Relaxed structures from a DFT study of Al on Ga's site next to Li on Ga's site in GaN (P63mc)

They can include metastable forms and reference structures, such as a clean host or a free molecule. Learned potentials proposed many of the starting structures, and made any amorphous part.

A periodic cell (AlGa76LiN78, charge -1, net moment 1 μB), relaxed in HSE06:
156
Lattice="11.1438 -2.7574 5.1846 -1.592 -8.2721 10.3692 6.3679 -5.5148 -10.3692" pbc="T T T"
N 7.957 -6.436 -8.417
Ga 6.369 -7.357 -7.775
N 6.372 -7.356 -5.825
N 9.555 -7.351 -5.826
N 12.743 -7.354 -5.823
N 4.778 -4.596 -5.834
Ga 6.367 -9.192 -5.159
Ga 9.549 -9.19 -5.181
Ga 4.782 -6.436 -5.184
Ga 7.96 -6.435 -5.184
Ga 11.148 -6.436 -5.186
N 6.365 -9.193 -3.217
N 9.555 -9.189 -3.237
N 12.737 -9.193 -3.233
N 15.919 -9.201 -3.232
N 4.776 -6.431 -3.239
N 7.965 -6.432 -3.239
N 11.146 -6.433 -3.232
N 3.185 -3.674 -3.234
N 6.368 -3.679 -3.231
Ga 11.139 -10.106 -2.586
Ga 14.326 -10.113 -2.591
Ga 9.549 -7.355 -2.591
Ga 12.737 -7.354 -2.595
Ga 15.922 -7.359 -2.608
Ga 4.775 -4.601 -2.586
Ga 7.96 -4.603 -2.585
Ga 4.776 -10.116 -2.537
Ga 7.96 -10.11 -2.548
Ga 6.369 -7.353 -2.549
N 6.326 -12.851 -0.623
N 4.698 -10.204 -0.634
N 8.029 -10.149 -0.647
N 11.168 -10.108 -0.637
N 14.336 -10.112 -0.641
N 3.183 -7.356 -0.638
N 12.741 -7.351 -0.64
N 6.367 -7.278 -0.646
N 9.56 -7.35 -0.639
N 4.761 -4.577 -0.636
N 7.976 -4.58 -0.635
N 11.148 -4.592 -0.637
N 3.175 -1.83 -0.638
Li 6.357 -9.204 -0.251
Ga 14.33 -11.95 0.006
Al 4.77 -11.93 -0.022
Ga 7.947 -11.922 -0.019
Ga 11.136 -11.947 -0.008
Ga 3.214 -9.215 -0.022
Ga 9.531 -9.205 -0.019
Ga 12.744 -9.192 -0.001
Ga 7.938 -6.45 -0.018
Ga 4.799 -6.447 -0.019
Ga 11.141 -6.437 -0.004
Ga 14.331 -6.434 -0.004
Ga 3.178 -3.67 -0.003
Ga 6.369 -3.686 -0.007
Ga 1.585 -0.902 -0.005
N 4.769 -11.963 1.899
N 9.555 -14.715 1.954
N 7.962 -11.963 1.951
N 11.143 -11.951 1.951
N 14.328 -11.949 1.951
N 3.169 -9.189 1.951
N 9.566 -9.189 1.952
N 12.743 -9.189 1.954
N 1.59 -6.433 1.952
N 4.766 -6.423 1.952
N 7.969 -6.425 1.953
N 11.146 -6.433 1.953
N 3.177 -3.673 1.954
N 6.369 -3.678 1.952
N 9.557 -3.669 1.958
N 6.367 -9.192 2.201
Ga 6.36 -12.865 2.576
Ga 9.555 -12.876 2.585
Ga 12.741 -12.864 2.596
Ga 4.721 -10.15 2.571
Ga 8.015 -10.142 2.585
Ga 11.155 -10.111 2.586
Ga 14.337 -10.114 2.594
Ga 3.183 -7.353 2.587
Ga 9.553 -7.353 2.586
Ga 12.739 -7.353 2.59
Ga 6.367 -7.291 2.587
Ga 1.589 -4.596 2.595
Ga 4.77 -4.588 2.587
Ga 7.967 -4.588 2.587
Ga 11.146 -4.595 2.592
Ga 3.182 -1.836 2.591
Ga 6.374 -1.84 2.592
N 6.362 -12.867 4.535
N 9.545 -12.87 4.543
N 12.713 -12.865 4.547
N 1.59 -10.109 4.543
N 4.768 -10.118 4.539
N 7.966 -10.114 4.548
N 11.143 -10.109 4.544
N 3.183 -7.351 4.545
N 9.551 -7.353 4.544
N 12.733 -7.355 4.545
N 6.366 -7.345 4.55
N 1.59 -4.594 4.547
N 4.775 -4.592 4.543
N 7.961 -4.595 4.545
N 11.144 -4.601 4.546
N 14.358 -15.627 4.566
Ga 12.753 -14.702 5.176
Ga 4.774 -11.957 5.186
Ga 7.955 -11.957 5.182
Ga 11.139 -11.949 5.18
Ga 3.18 -9.189 5.182
Ga 6.365 -9.193 5.17
Ga 9.557 -9.189 5.183
Ga 12.745 -9.198 5.18
Ga 1.589 -6.431 5.191
Ga 4.768 -6.428 5.187
Ga 7.964 -6.431 5.184
Ga 11.145 -6.436 5.182
Ga 6.369 -3.676 5.183
Ga 9.556 -3.674 5.182
N 12.736 -14.707 7.136
N 7.957 -11.949 7.135
N 11.135 -11.946 7.137
N 3.185 -9.193 7.136
N 6.366 -9.192 7.128
N 9.551 -9.19 7.136
N 1.588 -6.439 7.136
N 4.773 -6.434 7.14
N 7.958 -6.436 7.137
N 11.142 -6.436 7.135
Ga 9.548 -12.868 7.777
Ga 12.726 -12.866 7.77
Ga 1.592 -10.109 7.777
Ga 4.776 -10.113 7.777
Ga 7.958 -10.11 7.773
Ga 11.143 -10.109 7.775
Ga 3.176 -7.351 7.784
Ga 6.364 -7.354 7.777
Ga 9.552 -7.352 7.78
Ga -0.005 -7.344 7.788
N 4.781 -10.114 9.73
N 7.964 -10.104 9.726
N 11.145 -10.109 9.726
N 3.185 -7.373 9.734
N 6.369 -7.355 9.729
N 9.555 -7.35 9.728
Ga 7.964 -11.941 10.37
Ga 11.144 -11.944 10.371
Ga 3.185 -9.196 10.366
Ga 6.371 -9.192 10.371
Ga 9.554 -9.186 10.371
N 11.145 -11.946 12.326
N 6.374 -9.193 12.327
N 9.554 -9.194 12.312
Ga 7.973 -10.102 12.977

A periodic cell (AlGa76LiN78, net moment 2 μB), relaxed in HSE06:
156
Lattice="11.1438 -2.7574 5.1846 -1.592 -8.2721 10.3692 6.3679 -5.5148 -10.3692" pbc="T T T"
N 7.961 -6.445 -8.412
Ga 6.36 -7.363 -7.773
N 6.368 -7.353 -5.824
N 9.552 -7.354 -5.818
N 12.739 -7.355 -5.824
N 4.778 -4.595 -5.823
Ga 6.371 -9.193 -5.183
Ga 9.552 -9.196 -5.174
Ga 4.776 -6.435 -5.181
Ga 7.959 -6.445 -5.174
Ga 11.145 -6.441 -5.18
N 6.366 -9.189 -3.24
N 9.55 -9.194 -3.228
N 12.736 -9.192 -3.229
N 15.921 -9.189 -3.231
N 4.779 -6.434 -3.228
N 7.958 -6.438 -3.224
N 11.144 -6.434 -3.231
N 3.186 -3.679 -3.231
N 6.37 -3.677 -3.232
Ga 4.786 -10.1 -2.587
Ga 11.139 -10.114 -2.588
Ga 14.325 -10.111 -2.591
Ga 6.366 -7.36 -2.577
Ga 9.552 -7.359 -2.585
Ga 12.733 -7.355 -2.591
Ga 15.908 -7.353 -2.589
Ga 4.779 -4.597 -2.593
Ga 7.961 -4.599 -2.592
Ga 7.954 -10.098 -2.54
N 6.185 -12.973 -0.71
N 4.81 -10.071 -0.623
N 11.137 -10.112 -0.636
N 14.329 -10.108 -0.637
N 7.904 -10.009 -0.629
N 6.353 -7.376 -0.62
N 12.739 -7.353 -0.638
N 3.179 -7.346 -0.64
N 9.563 -7.343 -0.636
N 4.78 -4.6 -0.639
N 7.964 -4.607 -0.639
N 11.147 -4.593 -0.643
N 3.194 -1.851 -0.64
Li 8.067 -11.863 -0.152
Ga 11.122 -11.964 -0.014
Ga 4.743 -11.89 0.018
Ga 14.332 -11.947 0
Ga 3.191 -9.177 -0.002
Al 6.383 -9.18 -0.014
Ga 9.518 -9.204 -0.017
Ga 12.726 -9.196 -0.003
Ga 4.777 -6.436 -0.001
Ga 7.957 -6.45 -0.007
Ga 11.146 -6.433 -0.004
Ga 14.327 -6.435 0
Ga 3.193 -3.686 -0.001
Ga 6.375 -3.686 -0.001
Ga 9.552 -3.68 -0.004
Ga 1.611 -0.977 0.017
N 6.358 -9.177 1.903
N 9.558 -14.721 1.957
N 4.768 -11.941 1.957
N 11.155 -11.949 1.953
N 14.335 -11.946 1.957
N 3.183 -9.188 1.953
N 9.558 -9.184 1.951
N 12.735 -9.191 1.953
N 1.589 -6.433 1.952
N 4.769 -6.429 1.955
N 7.961 -6.434 1.952
N 11.15 -6.43 1.953
N 3.184 -3.677 1.954
N 6.371 -3.684 1.955
N 9.555 -3.675 1.954
N 7.958 -11.949 2.179
Ga 6.315 -12.899 2.604
Ga 9.607 -12.9 2.593
Ga 12.747 -12.866 2.587
Ga 4.782 -10.093 2.589
Ga 11.143 -10.11 2.586
Ga 14.328 -10.107 2.59
Ga 7.951 -10.042 2.577
Ga 12.738 -7.354 2.589
Ga 3.181 -7.349 2.594
Ga 6.363 -7.347 2.58
Ga 9.557 -7.346 2.584
Ga 1.593 -4.597 2.594
Ga 4.776 -4.595 2.595
Ga 7.964 -4.598 2.59
Ga 11.148 -4.594 2.584
Ga 3.193 -1.845 2.601
Ga 6.376 -1.849 2.589
N 14.331 -15.617 4.544
N 12.745 -12.864 4.546
N 1.597 -10.112 4.542
N 4.779 -10.106 4.541
N 7.955 -10.103 4.54
N 11.143 -10.109 4.544
N 3.184 -7.35 4.547
N 6.368 -7.351 4.538
N 9.552 -7.351 4.542
N 12.737 -7.353 4.545
N 1.595 -4.594 4.545
N 4.778 -4.594 4.548
N 7.966 -4.591 4.546
N 11.142 -4.599 4.543
N 6.363 -12.873 4.552
N 9.56 -12.871 4.551
Ga 12.729 -14.699 5.184
Ga 4.771 -11.941 5.188
Ga 7.962 -11.946 5.177
Ga 11.153 -11.943 5.185
Ga 3.184 -9.187 5.186
Ga 6.363 -9.183 5.189
Ga 9.554 -9.19 5.181
Ga 12.734 -9.19 5.183
Ga 1.599 -6.427 5.194
Ga 4.776 -6.433 5.188
Ga 7.959 -6.433 5.181
Ga 11.144 -6.444 5.183
Ga 6.369 -3.679 5.187
Ga 9.554 -3.672 5.185
N 12.733 -14.705 7.136
N 7.959 -11.949 7.131
N 11.145 -11.947 7.139
N 3.185 -9.195 7.133
N 6.367 -9.19 7.139
N 9.55 -9.193 7.135
N 4.777 -6.434 7.135
N 7.96 -6.433 7.134
N 11.144 -6.437 7.135
N 1.598 -6.427 7.152
Ga 0.007 -7.349 7.713
Ga 9.551 -12.868 7.773
Ga 12.738 -12.866 7.775
Ga 1.6 -10.112 7.773
Ga 4.775 -10.11 7.783
Ga 7.957 -10.111 7.775
Ga 11.144 -10.108 7.778
Ga 3.19 -7.359 7.817
Ga 9.548 -7.353 7.773
Ga 6.365 -7.349 7.782
N 4.788 -10.132 9.733
N 7.962 -10.113 9.728
N 11.148 -10.106 9.735
N 3.229 -7.398 9.729
N 6.384 -7.351 9.734
N 9.556 -7.35 9.725
Ga 11.147 -11.951 10.356
Ga 3.197 -9.178 10.36
Ga 6.366 -9.19 10.362
Ga 9.549 -9.186 10.358
N 11.148 -11.955 12.311
N 6.37 -9.192 12.322
N 9.548 -9.181 12.316
Ga 7.963 -10.107 12.953

A periodic cell (AlGa76LiN78, charge +1, net moment 3 μB), relaxed in HSE06:
156
Lattice="11.1438 -2.7574 5.1846 -1.592 -8.2721 10.3692 6.3679 -5.5148 -10.3692" pbc="T T T"
N 7.953 -6.433 -8.416
Ga 6.366 -7.352 -7.779
N 9.547 -7.352 -5.825
N 12.731 -7.359 -5.827
N 6.367 -7.349 -5.823
N 4.773 -4.593 -5.826
Ga 6.388 -9.18 -5.183
Ga 4.787 -6.421 -5.179
Ga 7.96 -6.43 -5.183
Ga 11.137 -6.436 -5.186
N 6.368 -9.192 -3.231
N 9.549 -9.191 -3.235
N 12.734 -9.193 -3.232
N 15.917 -9.191 -3.234
N 4.779 -6.428 -3.228
N 7.958 -6.432 -3.228
N 11.143 -6.438 -3.233
N 3.188 -3.679 -3.226
N 6.37 -3.675 -3.235
Ga 4.786 -10.105 -2.574
Ga 7.962 -10.11 -2.592
Ga 11.139 -10.107 -2.601
Ga 14.327 -10.107 -2.601
Ga 6.369 -7.352 -2.59
Ga 9.548 -7.353 -2.595
Ga 12.735 -7.354 -2.596
Ga 15.917 -7.352 -2.595
Ga 4.784 -4.588 -2.577
Ga 7.949 -4.596 -2.587
N 6.364 -12.869 -0.638
N 4.775 -10.111 -0.631
N 7.958 -10.115 -0.638
N 11.138 -10.099 -0.643
N 14.328 -10.104 -0.643
N 6.365 -7.359 -0.638
N 12.738 -7.354 -0.641
N 3.187 -7.35 -0.636
N 9.544 -7.347 -0.639
N 4.813 -4.584 -0.619
N 7.915 -4.581 -0.623
N 11.142 -4.603 -0.643
N 3.176 -1.836 -0.638
Ga 7.953 -11.954 0.002
Ga 4.78 -11.947 0.006
Ga 11.082 -11.922 0.016
Ga 14.391 -11.919 0.028
Ga 3.19 -9.185 0.006
Ga 6.369 -9.192 0.005
Ga 9.536 -9.182 0.001
Ga 12.733 -9.187 0.002
Ga 4.781 -6.427 0.001
Ga 7.945 -6.432 -0.001
Ga 11.143 -6.447 0
Ga 14.329 -6.434 0.005
Ga 3.199 -3.675 -0.005
Al 6.363 -3.661 -0.01
Ga 9.53 -3.74 0.014
Ga 1.592 -0.922 0
N 6.364 -3.686 1.902
N 9.542 -14.706 1.953
N 7.958 -11.95 1.956
N 4.772 -11.95 1.954
N 11.134 -11.943 1.954
N 14.338 -11.942 1.961
N 3.18 -9.195 1.954
N 6.366 -9.195 1.957
N 9.547 -9.191 1.954
N 12.736 -9.193 1.953
N 1.591 -6.435 1.953
N 4.774 -6.441 1.956
N 7.957 -6.435 1.954
N 11.146 -6.439 1.951
N 3.183 -3.677 1.951
N 9.552 -3.689 1.953
Ga 6.363 -12.87 2.591
Ga 9.542 -12.875 2.596
Ga 12.733 -12.804 2.603
Ga 4.773 -10.112 2.592
Ga 7.956 -10.113 2.594
Ga 11.139 -10.097 2.594
Ga 14.334 -10.092 2.6
Ga 3.182 -7.356 2.589
Ga 6.366 -7.357 2.591
Ga 9.55 -7.351 2.588
Ga 12.741 -7.352 2.594
Ga 1.595 -4.596 2.587
Ga 4.775 -4.6 2.576
Ga 7.944 -4.597 2.585
Ga 11.153 -4.608 2.595
Ga 6.314 -1.878 2.585
Ga 3.172 -1.84 2.588
N 14.329 -15.627 4.546
N 6.363 -12.868 4.543
N 9.552 -12.87 4.547
N 12.735 -12.864 4.548
N 1.589 -10.112 4.547
N 4.773 -10.111 4.546
N 11.146 -10.11 4.545
N 3.18 -7.359 4.543
N 9.558 -7.351 4.541
N 12.744 -7.353 4.546
N 1.595 -4.597 4.544
N 4.777 -4.594 4.535
N 7.956 -4.593 4.538
N 11.142 -4.597 4.545
N 7.959 -10.111 4.552
N 6.367 -7.355 4.55
Ga 12.73 -14.709 5.18
Ga 7.954 -11.956 5.175
Ga 4.775 -11.947 5.187
Ga 11.135 -11.945 5.187
Ga 3.184 -9.195 5.19
Ga 6.361 -9.196 5.177
Ga 9.555 -9.187 5.171
Ga 12.739 -9.189 5.185
Ga 1.604 -6.431 5.185
Ga 4.77 -6.431 5.167
Ga 7.965 -6.433 5.167
Ga 11.152 -6.435 5.182
Ga 3.187 -3.675 5.179
Ga 6.365 -3.684 5.184
Ga 9.55 -3.686 5.183
N 12.733 -14.707 7.132
N 7.954 -11.96 7.132
N 11.141 -11.95 7.139
N 3.188 -9.193 7.142
N 9.557 -9.187 7.129
N 1.594 -6.434 7.137
N 4.767 -6.429 7.125
N 7.967 -6.43 7.127
N 11.145 -6.433 7.138
N 6.363 -9.194 7.153
Ga 7.963 -10.117 7.711
Ga 6.365 -7.345 7.705
Ga 9.55 -12.873 7.769
Ga 12.734 -12.871 7.777
Ga 1.596 -10.112 7.782
Ga 4.767 -10.121 7.827
Ga 11.146 -10.112 7.768
Ga 0.016 -7.36 7.783
Ga 3.184 -7.359 7.774
Ga 9.557 -7.35 7.766
N 4.744 -10.177 9.748
N 8.132 -10.207 9.665
N 11.146 -10.115 9.727
N 3.178 -7.362 9.731
N 9.564 -7.346 9.729
N 6.372 -7.149 9.663
Li 6.34 -9.208 10.298
Ga 11.143 -11.956 10.371
Ga 3.206 -9.216 10.362
Ga 9.605 -9.153 10.397
N 11.143 -11.95 12.322
N 9.562 -9.186 12.33
N 6.369 -9.192 12.517
Ga 8.014 -10.146 12.97

A periodic cell (AlGa76LiN78, net moment 2 μB), relaxed in HSE06:
156
Lattice="11.1438 -2.7574 5.1846 -1.592 -8.2721 10.3692 6.3679 -5.5148 -10.3692" pbc="T T T"
N 7.956 -6.431 -8.418
Ga 6.367 -7.349 -7.778
N 9.552 -7.351 -5.827
N 12.733 -7.36 -5.831
N 6.373 -7.344 -5.824
N 4.78 -4.585 -5.828
Ga 6.376 -9.178 -5.187
Ga 4.782 -6.421 -5.183
Ga 7.963 -6.428 -5.185
Ga 11.141 -6.433 -5.19
N 6.372 -9.19 -3.232
N 9.555 -9.19 -3.234
N 12.737 -9.192 -3.231
N 15.919 -9.189 -3.234
N 4.783 -6.426 -3.228
N 7.963 -6.431 -3.229
N 11.146 -6.435 -3.235
N 3.19 -3.676 -3.227
N 6.371 -3.678 -3.241
Ga 4.779 -10.098 -2.588
Ga 7.965 -10.109 -2.593
Ga 11.145 -10.114 -2.588
Ga 14.33 -10.111 -2.587
Ga 6.37 -7.351 -2.594
Ga 9.552 -7.353 -2.595
Ga 12.738 -7.355 -2.595
Ga 15.92 -7.351 -2.595
Ga 4.787 -4.588 -2.579
Ga 7.95 -4.593 -2.589
N 6.371 -12.865 -0.639
N 4.777 -10.11 -0.637
N 7.961 -10.113 -0.639
N 11.136 -10.096 -0.637
N 14.344 -10.088 -0.637
N 3.186 -7.352 -0.64
N 6.366 -7.361 -0.64
N 9.545 -7.345 -0.639
N 12.74 -7.349 -0.641
N 4.806 -4.597 -0.621
N 7.912 -4.585 -0.625
N 11.14 -4.599 -0.642
N 3.171 -1.836 -0.639
Ga 7.975 -11.955 -0.002
Ga 11.17 -11.959 -0.016
Ga 4.786 -11.945 0.003
Ga 14.312 -11.943 -0.011
Ga 3.189 -9.186 0.001
Ga 6.372 -9.195 0
Ga 9.55 -9.188 -0.002
Ga 12.739 -9.194 -0.007
Ga 4.778 -6.433 -0.002
Ga 7.947 -6.434 -0.003
Ga 11.145 -6.446 -0.002
Ga 14.332 -6.432 0.003
Ga 3.2 -3.674 -0.008
Al 6.354 -3.669 -0.015
Ga 9.523 -3.737 0.014
Ga 1.593 -0.919 -0.002
N 9.543 -14.705 1.949
N 6.362 -3.692 1.901
N 4.776 -11.947 1.952
N 7.962 -11.948 1.954
N 11.14 -11.939 1.951
N 14.339 -11.936 1.954
N 3.182 -9.193 1.953
N 6.368 -9.194 1.953
N 9.548 -9.187 1.954
N 12.738 -9.189 1.951
N 1.594 -6.434 1.952
N 4.775 -6.443 1.954
N 7.958 -6.435 1.952
N 11.147 -6.437 1.95
N 3.185 -3.677 1.951
N 9.551 -3.688 1.954
Ga 6.369 -12.867 2.588
Ga 9.555 -12.869 2.584
Ga 12.739 -12.803 2.59
Ga 4.776 -10.109 2.593
Ga 7.959 -10.111 2.592
Ga 11.142 -10.102 2.584
Ga 14.336 -10.097 2.589
Ga 3.184 -7.355 2.592
Ga 6.368 -7.357 2.593
Ga 12.743 -7.353 2.591
Ga 9.551 -7.35 2.589
Ga 1.595 -4.594 2.589
Ga 4.776 -4.603 2.579
Ga 7.943 -4.598 2.587
Ga 11.153 -4.605 2.593
Ga 6.314 -1.88 2.577
Ga 3.176 -1.837 2.585
N 14.335 -15.628 4.548
N 6.368 -12.866 4.54
N 9.555 -12.868 4.542
N 12.737 -12.862 4.548
N 1.59 -10.108 4.545
N 4.777 -10.106 4.544
N 11.147 -10.107 4.541
N 3.187 -7.355 4.544
N 6.371 -7.354 4.545
N 12.744 -7.352 4.545
N 9.556 -7.347 4.541
N 1.596 -4.593 4.544
N 4.779 -4.596 4.536
N 7.956 -4.594 4.539
N 11.141 -4.595 4.544
N 7.959 -10.108 4.551
Ga 12.734 -14.706 5.175
Ga 7.959 -11.953 5.173
Ga 4.778 -11.943 5.184
Ga 11.139 -11.943 5.182
Ga 3.187 -9.192 5.191
Ga 6.362 -9.188 5.193
Ga 9.557 -9.185 5.171
Ga 12.74 -9.189 5.181
Ga 1.607 -6.429 5.185
Ga 4.781 -6.434 5.186
Ga 7.961 -6.435 5.185
Ga 11.151 -6.433 5.183
Ga 3.189 -3.675 5.18
Ga 6.366 -3.684 5.188
Ga 9.549 -3.686 5.185
N 12.735 -14.705 7.129
N 7.957 -11.958 7.13
N 11.142 -11.947 7.138
N 3.188 -9.192 7.139
N 9.559 -9.184 7.126
N 1.599 -6.433 7.137
N 4.778 -6.433 7.133
N 7.966 -6.431 7.131
N 11.148 -6.431 7.137
N 6.362 -9.19 7.151
Ga 7.957 -10.107 7.71
Ga 9.55 -12.869 7.769
Ga 12.735 -12.869 7.775
Ga 1.599 -10.108 7.781
Ga 4.772 -10.121 7.828
Ga 11.146 -10.107 7.769
Ga 0.018 -7.354 7.78
Ga 3.195 -7.356 7.78
Ga 6.373 -7.344 7.816
Ga 9.552 -7.345 7.772
N 4.719 -10.209 9.739
N 8.149 -10.217 9.657
N 11.152 -10.109 9.727
N 3.192 -7.36 9.732
N 6.386 -7.29 9.726
N 9.562 -7.337 9.728
Li 6.244 -9.138 10.216
Ga 11.143 -11.949 10.369
Ga 3.214 -9.216 10.351
Ga 9.599 -9.144 10.386
N 11.143 -11.948 12.321
N 9.564 -9.184 12.325
N 6.37 -9.193 12.545
Ga 8.016 -10.141 12.969

A periodic cell (AlGa76LiN78, charge -1, net moment 1 μB), relaxed in HSE06:
156
Lattice="11.1438 -2.7574 5.1846 -1.592 -8.2721 10.3692 6.3679 -5.5148 -10.3692" pbc="T T T"
N 7.954 -6.448 -8.417
Ga 6.363 -7.362 -7.783
N 6.366 -7.355 -5.827
N 9.548 -7.354 -5.823
N 12.731 -7.354 -5.825
N 4.775 -4.595 -5.825
Ga 6.371 -9.195 -5.182
Ga 9.55 -9.195 -5.177
Ga 4.777 -6.434 -5.183
Ga 7.956 -6.444 -5.179
Ga 11.14 -6.441 -5.184
N 6.367 -9.19 -3.241
N 9.553 -9.191 -3.233
N 12.736 -9.19 -3.231
N 15.918 -9.191 -3.233
N 4.779 -6.434 -3.228
N 7.956 -6.439 -3.225
N 11.141 -6.433 -3.232
N 3.186 -3.677 -3.232
N 6.368 -3.676 -3.233
Ga 4.789 -10.11 -2.58
Ga 11.139 -10.114 -2.59
Ga 14.327 -10.111 -2.594
Ga 6.366 -7.366 -2.577
Ga 9.551 -7.36 -2.584
Ga 12.732 -7.353 -2.592
Ga 15.911 -7.351 -2.598
Ga 4.776 -4.596 -2.592
Ga 7.959 -4.599 -2.593
Ga 7.956 -10.106 -2.536
N 6.302 -12.905 -0.646
N 4.811 -10.082 -0.622
N 11.145 -10.107 -0.638
N 14.331 -10.108 -0.638
N 7.919 -9.996 -0.633
N 3.179 -7.352 -0.639
N 6.35 -7.379 -0.619
N 12.739 -7.351 -0.638
N 9.568 -7.337 -0.636
N 4.774 -4.599 -0.638
N 7.962 -4.607 -0.639
N 11.149 -4.588 -0.643
N 3.184 -1.845 -0.639
Li 7.956 -11.933 -0.251
Ga 4.806 -11.951 -0.019
Ga 11.123 -11.963 -0.018
Ga 14.337 -11.95 0.001
Ga 3.201 -9.194 -0.005
Al 6.387 -9.196 -0.022
Ga 9.518 -9.207 -0.021
Ga 12.728 -9.194 -0.004
Ga 7.956 -6.453 -0.009
Ga 4.775 -6.438 -0.003
Ga 11.147 -6.428 -0.001
Ga 14.328 -6.431 0
Ga 3.184 -3.671 -0.004
Ga 6.371 -3.684 -0.003
Ga 9.552 -3.68 0
Ga 1.593 -0.891 -0.019
N 6.357 -9.179 1.9
N 9.555 -14.72 1.953
N 4.762 -11.945 1.953
N 11.158 -11.947 1.953
N 14.337 -11.947 1.958
N 3.181 -9.189 1.952
N 9.56 -9.183 1.951
N 12.737 -9.191 1.953
N 1.589 -6.435 1.951
N 4.768 -6.43 1.954
N 7.96 -6.435 1.951
N 11.149 -6.429 1.953
N 3.182 -3.678 1.953
N 6.369 -3.684 1.954
N 9.554 -3.676 1.954
N 7.958 -11.95 2.202
Ga 6.312 -12.901 2.588
Ga 9.606 -12.899 2.586
Ga 12.748 -12.868 2.587
Ga 4.781 -10.105 2.576
Ga 11.143 -10.111 2.585
Ga 14.329 -10.11 2.591
Ga 7.951 -10.045 2.571
Ga 3.179 -7.352 2.594
Ga 6.361 -7.351 2.577
Ga 12.738 -7.351 2.591
Ga 9.558 -7.347 2.585
Ga 1.592 -4.598 2.593
Ga 4.774 -4.594 2.592
Ga 7.964 -4.598 2.59
Ga 11.152 -4.589 2.598
Ga 3.182 -1.839 2.588
Ga 6.372 -1.846 2.586
N 14.311 -15.616 4.549
N 9.559 -12.871 4.549
N 12.742 -12.865 4.546
N 1.593 -10.109 4.542
N 4.778 -10.107 4.536
N 7.953 -10.103 4.539
N 11.142 -10.11 4.543
N 6.366 -7.353 4.535
N 9.549 -7.357 4.542
N 12.736 -7.356 4.545
N 3.181 -7.35 4.545
N 1.595 -4.597 4.544
N 4.776 -4.594 4.544
N 7.96 -4.595 4.545
N 11.136 -4.614 4.549
N 6.36 -12.874 4.551
Ga 12.732 -14.705 5.181
Ga 4.77 -11.943 5.183
Ga 7.958 -11.948 5.171
Ga 11.153 -11.946 5.183
Ga 3.184 -9.187 5.185
Ga 6.361 -9.186 5.186
Ga 9.551 -9.192 5.18
Ga 12.735 -9.192 5.181
Ga 1.592 -6.431 5.21
Ga 4.774 -6.434 5.186
Ga 7.958 -6.434 5.179
Ga 11.142 -6.437 5.181
Ga 6.368 -3.678 5.184
Ga 9.559 -3.669 5.176
N 12.728 -14.703 7.138
N 7.958 -11.949 7.129
N 11.143 -11.946 7.137
N 3.184 -9.195 7.13
N 6.366 -9.19 7.138
N 9.549 -9.195 7.134
N 4.78 -6.432 7.13
N 7.96 -6.435 7.134
N 11.141 -6.442 7.137
N 1.593 -6.429 7.152
Ga 9.551 -12.867 7.774
Ga 12.736 -12.866 7.775
Ga 1.593 -10.105 7.779
Ga 4.77 -10.107 7.784
Ga 7.956 -10.111 7.777
Ga 11.143 -10.108 7.78
Ga 0.002 -7.351 7.822
Ga 3.185 -7.352 7.82
Ga 9.549 -7.356 7.775
Ga 6.364 -7.349 7.783
N 4.785 -10.131 9.733
N 7.963 -10.114 9.729
N 11.147 -10.106 9.73
N 3.252 -7.389 9.722
N 6.393 -7.35 9.733
N 9.559 -7.354 9.726
Ga 11.147 -11.942 10.373
Ga 3.183 -9.164 10.351
Ga 6.364 -9.189 10.363
Ga 9.553 -9.191 10.375
N 11.147 -11.95 12.316
N 6.368 -9.192 12.321
N 9.55 -9.185 12.321
Ga 7.966 -10.106 12.966
